When the (0001) surface of Ni3Sn [P63/mmc] (6.3 Å film) is calculated with PET-OMat-S (machine-learned potential), the E_surf is 1.4 J m-2.
We ran DFT (LDA) on the (010) surface of Hf-Ir-Pd compound Hf2IrPd [#63] (film thickness 9.6 Å) (remark: doubtful: it includes the strain energy of another functional's geometry) and found that its E_surf is 2.1 J m-2.
When the (11-20) surface of Pd3Ge4 (palladium germanide) [#166] (film thickness 5.9 Å) is calculated with DFT-r2SCAN, the E_surf is 0.9 J m-2.
We ran DFT-PBEsol on the (001) surface of Co-Ni-Al compound CoNi2Al2 [#139] (film thickness 14.4 Å) and found that its E_surf is 2.5 J m-2.
When the (100) surface of Fe8Co2Si (iron cobalt silicide) [#12] (film thickness 13.7 Å) is calculated with DFT-HSE06 (remark: doubtful: it includes the strain energy of another functional's geometry), the E_surf is 2.4 J m-2.
We ran EAM (force field) on the (110) surface of Ti-Mo compound Ti4Mo [#87] (film thickness 10.1 Å) and found that its E_surf is 1.4 J m-2.
We ran DFT-r2SCAN on the (11-20) surface of MnPdS2 (manganese palladium sulfide) [#166] (film thickness 6.2 Å) and found that its E_surf is 0.5 J m-2.
When the (100) surface of Pt-Pd-Zn compound Pt4Pd4Zn [#139] (film thickness 8.2 Å) is calculated with DFT-PBEsol, the E_surf is 2.3 J m-2.
We ran PET-OMat-S (machine-learned potential) on the (100) surface of Ag-In compound Ag2In3 [#127] (film thickness 11.2 Å) and found that its E_surf is 0.4 J m-2.
We ran PET-OMAD-S (machine-learned potential) on the (11-20) surface of La3BiS2 (lanthanum bismuth sulfide) [#164] (film thickness 4.3 Å) and found that its E_surf is 0.7 J m-2.
We ran DFT-PBEsol on the (11-20) surface of CoPt2Ni [R-3m] (6.7 Å film) and found that its E_surf is 2.4 J m-2.
We ran DFT-r2SCAN on the (11-20) surface of HfTeH2 [R3m] (5.3 Å film) and found that its E_surf is 0.6 J m-2.